Within r²SCAN, a neutral missing S atom (site 1 of 2) in Cd2SSe (I212121) (calculated in a cell of 32 atoms) is found to have a mean outward shift of the defect site's first shell of neighbours of -0.232 Å and a largest shift of a host atom of 0.723 Å.
Neutral Al on the Zr site in ZrGaAl (Pnma) (calculated in a cell of 24 atoms) was studied in r²SCAN, where its mean outward shift of the defect site's first shell of neighbours equals 0.001 Å and its largest shift of a host atom equals 0.101 Å.
Neutral Ga on the Al site in LaPdGa2Al4 (P4/mmm) (calculated in a cell of 32 atoms) was studied in r²SCAN, where its mean outward shift of the defect site's first shell of neighbours equals 0.005 Å and its largest shift of a host atom equals 0.034 Å.
Within r²SCAN, a neutral missing As atom (site 3 of 5) in Ga2Al3As5 (Cm) (calculated in a cell of 30 atoms) is found to have a mean outward shift of the defect site's first shell of neighbours of -0.238 Å and a largest shift of a host atom of 0.374 Å.
A neutral missing P atom (site 1 of 4) in Ta3Nb3As2P4 (Imm2) (calculated in a cell of 48 atoms) was studied in r²SCAN, where its mean outward shift of the defect site's first shell of neighbours equals 0.021 Å and its largest shift of a host atom equals 0.075 Å.
Within r²SCAN, a neutral missing Zn atom in Zn2CdTe3 (Cmc21) (calculated in a cell of 36 atoms) is found to have a mean outward shift of the defect site's first shell of neighbours of -0.123 Å and a largest shift of a host atom of 0.169 Å.
A neutral missing Mo atom (site 2 of 4) in Ti3Mo4RuN8 (Cm) (calculated in a cell of 32 atoms) was studied in r²SCAN, where its mean outward shift of the defect site's first shell of neighbours equals 0.079 Å and its largest shift of a host atom equals 0.215 Å.
A neutral missing Mg atom (site 2 of 2) in MgZn2O3 (Amm2) (calculated in a cell of 24 atoms) was studied in r²SCAN+rVV10, where its mean outward shift of the defect site's first shell of neighbours equals 0.146 Å and its largest shift of a host atom equals 0.349 Å.
Within r²SCAN, neutral Pd on the Au site in PdAuIn4 (P4/mmm) (calculated in a cell of 24 atoms) is found to have a mean outward shift of the defect site's first shell of neighbours of -0.060 Å and a largest shift of a host atom of 0.060 Å.
A neutral O vacancy (3-fold site) in BaFeS2O8 (P-3) (36-atom cell) was studied in r²SCAN, where its mean outward shift of the defect site's first shell of neighbours equals -0.256 Å and its largest shift of a host atom equals 0.454 Å.
A neutral missing Ti atom in Sc4TiN5 (I4/mmm) (calculated in a cell of 50 atoms) was studied in r²SCAN, where its mean outward shift of the defect site's first shell of neighbours equals 0.204 Å and its largest shift of a host atom equals 0.217 Å.
Within GGA-PBEsol, a neutral missing U atom in UMn4P2 (P42/mnm) (calculated in a cell of 28 atoms) (remark: doubtful) is found to have a mean outward shift of the defect site's first shell of neighbours of -0.051 Å and a largest shift of a host atom of 0.190 Å.
A neutral In vacancy (site 3 of 3) in In5GaP6 (C222) (24-atom cell) was studied in r²SCAN, where its mean outward shift of the defect site's first shell of neighbours equals -0.038 Å and its largest shift of a host atom equals 0.113 Å.
A neutral Nb-on-Ta antisite in TaNb2Mn3 (P4/mmm) (24-atom cell) was studied in r²SCAN, where its mean outward shift of the defect site's first shell of neighbours equals 0.001 Å and its largest shift of a host atom equals 0.005 Å.
A neutral missing As atom (site 1 of 4) in InAl5As6 (R3) (calculated in a cell of 24 atoms) was studied in r²SCAN, where its mean outward shift of the defect site's first shell of neighbours equals -0.186 Å and its largest shift of a host atom equals 0.290 Å.
A neutral missing Si atom in stannite-type Cu2ZnSiSe4 (calculated in a cell of 32 atoms) was studied in r²SCAN, where its mean outward shift of the defect site's first shell of neighbours equals -0.114 Å and its largest shift of a host atom equals 0.247 Å.
A neutral Y-on-Al antisite in Y3CuGa2Al3 (P31m) (27-atom cell) was studied in r²SCAN, where its mean outward shift of the defect site's first shell of neighbours equals 0.104 Å and its largest shift of a host atom equals 0.140 Å.
Within r²SCAN, a neutral missing In atom in Ag2In2GeO6 (C2/m) (calculated in a cell of 33 atoms) is found to have a mean outward shift of the defect site's first shell of neighbours of 0.214 Å and a largest shift of a host atom of 0.269 Å.
Within r²SCAN, a neutral Al vacancy in SrAl2As2 (R-3m) (35-atom cell) is found to have a mean outward shift of the defect site's first shell of neighbours of 0.094 Å and a largest shift of a host atom of 0.306 Å.
Within r²SCAN, neutral Ti on the Mn site in MnB2TiO6 (R-3) (calculated in a cell of 40 atoms) is found to have a mean outward shift of the defect site's first shell of neighbours of -0.094 Å and a largest shift of a host atom of 0.101 Å.
Within r²SCAN, a neutral missing Sr atom in Sr2Cu4SnGe3 (P-4m2) (calculated in a cell of 30 atoms) is found to have a mean outward shift of the defect site's first shell of neighbours of -0.031 Å and a largest shift of a host atom of 0.089 Å.
A neutral missing Pt atom in PtAuGa2 (P-3m1) (calculated in a cell of 36 atoms) was studied in r²SCAN, where its mean outward shift of the defect site's first shell of neighbours equals -0.079 Å and its largest shift of a host atom equals 0.121 Å.
Within r²SCAN, a neutral missing Mn atom in Ba3Mn2WO9 (P-3m1) (calculated in a cell of 30 atoms) is found to have a mean outward shift of the defect site's first shell of neighbours of 0.217 Å and a largest shift of a host atom of 0.279 Å.
A neutral missing Au atom (next to 10 Au and 2 Pt) in PtAu3 (Pmmm) (calculated in a cell of 32 atoms) was studied in r²SCAN, where its mean outward shift of the defect site's first shell of neighbours equals -0.054 Å and its largest shift of a host atom equals 0.070 Å.